## a bilayer of H-MoSeTe (Se-Mo-Te from the bottom) on H-MoSeTe (Te-Mo-Se from the bottom) in AbA CbC stacking, sites lettered from the bottom, anions in capitals
rev-vdW-DF2 results
remark: not checked against measurements
valence-band maximum (VBM) vs. vacuum above the slab: -4.361 eV
conduction band edge E_c relative to the vacuum level on the upper side: -3.752 eV

## HI on rhodium(111) with a Me-amd precoverage of 2.5 per nm², 1.57 nm² cell, Me-amd: N,N'-dimethylacetamidinate
optB88-vdW//rev-vdW-DF2 results
remark: the same calculation in rev-vdW-DF2 missed its lab check on clean surfaces; an adsorbed state may be short-lived; the clean surface's cell may differ in width
E_ads − E_ads(clean surface), positive if weaker: 0.00 eV

## palladium silicide (Pd₂Si) [P6̄2m], bound He–vacancy pair, with the vacancy on the Si site,, the lowest of the inequivalent Si sites, He next to 9 Pd
DFT (r2SCAN) results
energy quantum of the softest of the three localised helium vibrations with the host held fixed: 33 meV
He vibrational energy ħω (middle of three modes, frozen host lattice): 46 meV
energy of the highest of the three local vibrational modes of He in a frozen host lattice: 46 meV

## (0001) face of beta-Si₃N₄ bearing 6.0 chlorine atoms and 6.0 NH groups per square nanometer, etch step (*N)2(*NH)SiCl + HF(g) + HF(g) → (*N)2SiClF + *NH2 + HF(g) (HF breaking the Si-N back bond (to *NH), with a second HF as the proton's relay), 1.50 nm² cell
HSE06-D3(BJ)//r2SCAN+rVV10 with a ωB97M-V cluster correction results
remark: not checked against measurements
simultaneous adsorption energy of both reactant molecules (below zero when bound): -0.49 eV